1. trigonal ordered PtSSe$_{0.8}$Te$_{0.2}$ in P3m1, V$_{Se}^{0}$ (site 4 of 4), 45-atom cell: r2SCAN+D3(BJ) mean outward shift of the defect site's first shell of neighbours -0.027 Å, largest shift of a host atom 0.133 Å
2. monoclinic Y$_2$Se$_3$ in C2/m, V$_{Se}^{0}$ (site 2 of 2), 30-atom cell: r2SCAN mean outward shift of the defect site's first shell of neighbours 0.105 Å, largest shift of a host atom 0.153 Å
3. HfTi2GeO8 in Pm, neutral Hf-on-Ti antisite (site 2 of 2), 24-atom cell: HSE06 mean outward shift of the defect site's first shell of neighbours 0.092 Å, largest shift of a host atom 0.354 Å
4. tetragonal FeGaAl in I4mm, Fe$_{Ga}^{0}$, 27-atom cell: r2SCAN mean outward shift of the defect site's first shell of neighbours -0.017 Å, largest shift of a host atom 0.102 Å
5. monoclinic CoPtGe$_2$ in P2$_1$/m, Co$_{Pt}^{0}$, 32-atom cell: r2SCAN mean outward shift of the defect site's first shell of neighbours -0.066 Å, largest shift of a host atom 0.135 Å
6. trigonal Ta$_3$Mo$_3$Al$_2$C$_4$ in P$\bar{3}$m1, V$_{Mo}^{0}$ (3-fold site), 48-atom cell: r2SCAN mean outward shift of the defect site's first shell of neighbours -0.091 Å, largest shift of a host atom 0.131 Å
7. CeCr2CSi2 in P4/mmm, neutral Ce vacancy, 24-atom cell: PBEsol mean outward shift of the defect site's first shell of neighbours -0.018 Å, largest shift of a host atom 0.071 Å
8. monoclinic La$_2$HfO$_5$ in C2/c, V$_{O}^{0}$ (site 3 of 3), 48-atom cell: HSE06 mean outward shift of the defect site's first shell of neighbours 0.042 Å, largest shift of a host atom 0.093 Å
9. Ti7Co3 in P63mc, neutral Ti vacancy (site 1 of 3), 40-atom cell: r2SCAN mean outward shift of the defect site's first shell of neighbours -0.680 Å, largest shift of a host atom 0.680 Å
10. tetragonal Y$_2$ZnSb$_4$ in P$\bar{4}$m2, Zn$_{Sb}^{0}$ (site 2 of 3), 28-atom cell: r2SCAN mean outward shift of the defect site's first shell of neighbours -0.031 Å, largest shift of a host atom 0.124 Å
11. tetragonal Sr$_4$Mg$_3$Al in P4/mmm, Mg$_{Sr}^{0}$ (8-fold site), 32-atom cell: r2SCAN mean outward shift of the defect site's first shell of neighbours -0.413 Å, largest shift of a host atom 0.532 Å
12. cubic Sr$_3$SbBr$_3$ in Pm$\bar{3}$m, Sb$_{Br}^{0}$, 28-atom cell: r2SCAN mean outward shift of the defect site's first shell of neighbours 0.095 Å, largest shift of a host atom 0.095 Å
13. BaAu2In in R-3m, neutral Au vacancy, 32-atom cell: r2SCAN mean outward shift of the defect site's first shell of neighbours -0.010 Å, largest shift of a host atom 0.103 Å
14. tetragonal LiCd$_2$GaS$_4$ in I$\bar{4}$2m, V$_{Cd}^{0}$, 32-atom cell: r2SCAN mean outward shift of the defect site's first shell of neighbours -0.022 Å, largest shift of a host atom 0.081 Å
15. tetragonal V$_2$Ir$_9$Ni in P4/mmm, Vac$_{Ni}^{0}$, 48-atom cell: r2SCAN mean outward shift of the defect site's first shell of neighbours -0.004 Å, largest shift of a host atom 0.043 Å
16. monoclinic K$_2$Li$_2$PbO$_4$ in C2/m, V$_{Li}^{0}$, 27-atom cell: r2SCAN mean outward shift of the defect site's first shell of neighbours 0.140 Å, largest shift of a host atom 0.212 Å
17. trigonal ordered In$_{0.5}$Ga$_{1.5}$NAs in P3m1, V$_{In}^{0}$, 32-atom cell: r2SCAN mean outward shift of the defect site's first shell of neighbours -0.407 Å, largest shift of a host atom 0.520 Å
18. trigonal CoNiW$_2$P$_4$ in P$\bar{3}$m1, V$_{W}^{0}$, 32-atom cell: r2SCAN mean outward shift of the defect site's first shell of neighbours -0.051 Å, largest shift of a host atom 0.117 Å
19. tetragonal ordered CuGa$_{0.5}$Al$_{1.5}$ in P$\bar{4}$m2, V$_{Al}^{0}$ (site 3 of 3), 48-atom cell: r2SCAN mean outward shift of the defect site's first shell of neighbours 0.001 Å, largest shift of a host atom 0.033 Å
20. triclinic ordered Ta$_{0.5}$Nb$_{1.5}$O$_5$ in P1, V$_{Nb}^{0}$ (site 1 of 3), 28-atom cell: HSE06 mean outward shift of the defect site's first shell of neighbours -0.253 Å, largest shift of a host atom 1.344 Å
21. orthorhombic CsSc$_2$F$_7$ in Cmmm, V$_{F}^{0}$ (site 2 of 3), 30-atom cell: r2SCAN mean outward shift of the defect site's first shell of neighbours -0.019 Å, largest shift of a host atom 0.112 Å
22. trigonal ordered MoS$_{1.5}$Te$_{0.5}$ in P$\bar{3}$m1, Te$_{S}^{0}$ (site 2 of 3), 36-atom cell: r2SCAN+D3(BJ) mean outward shift of the defect site's first shell of neighbours 0.119 Å, largest shift of a host atom 0.145 Å
23. monoclinic ordered ZnS$_{0.625}$Te$_{0.375}$ in Cm, Te$_{S}^{0}$ (site 2 of 5), 32-atom cell: HSE06 mean outward shift of the defect site's first shell of neighbours 0.200 Å, largest shift of a host atom 0.211 Å
24. rhombohedral InSbGeTe$_4$ in R3m, V$_{Sb}^{0}$, 28-atom cell: r2SCAN+rVV10 mean outward shift of the defect site's first shell of neighbours -0.011 Å, largest shift of a host atom 0.251 Å
25. tetragonal ordered W$_{0.5}$Mo$_{0.5}$Ge$_{0.5}$Si$_{1.5}$ in P4mm, Mo$_{W}^{0}$, 24-atom cell: r2SCAN mean outward shift of the defect site's first shell of neighbours -0.001 Å, largest shift of a host atom 0.003 Å
26. trigonal ordered Ga$_{0.5}$Al$_{0.5}$Se$_{0.875}$S$_{0.125}$ in P3m1, V$_{Se}^{0}$ (site 7 of 7), 48-atom cell: r2SCAN+D3(BJ) mean outward shift of the defect site's first shell of neighbours -0.348 Å, largest shift of a host atom 0.351 Å
27. Rh3CuAl4 in Pmmm, neutral Rh-on-Al antisite (next to 8 Rh), 32-atom cell: r2SCAN mean outward shift of the defect site's first shell of neighbours 0.070 Å, largest shift of a host atom 0.089 Å
28. monoclinic Pt$_5$In in C2/m, V$_{Pt}^{0}$ (site 3 of 3), 36-atom cell: r2SCAN mean outward shift of the defect site's first shell of neighbours -0.051 Å, largest shift of a host atom 0.125 Å
29. Mo6IrPt in Pm-3, neutral Mo vacancy, 32-atom cell: r2SCAN mean outward shift of the defect site's first shell of neighbours -0.062 Å, largest shift of a host atom 0.146 Å
30. trigonal In$_3$Al$_3$PSb$_5$ in P3m1, Sb$_{In}^{0}$ (next to 4 Sb), 36-atom cell: r2SCAN mean outward shift of the defect site's first shell of neighbours 0.140 Å, largest shift of a host atom 0.283 Å
31. VTe2H in R3m, neutral H vacancy, 28-atom cell: r2SCAN+D3(BJ) mean outward shift of the defect site's first shell of neighbours 0.154 Å, largest shift of a host atom 0.154 Å
32. tetragonal Ca$_2$RhPdN in P4/mmm, Ca$_{Pd}^{0}$, 40-atom cell: r2SCAN (remark: doubtful: the result may have an error that comes from the set-up or the analysis) mean outward shift of the defect site's first shell of neighbours 0.024 Å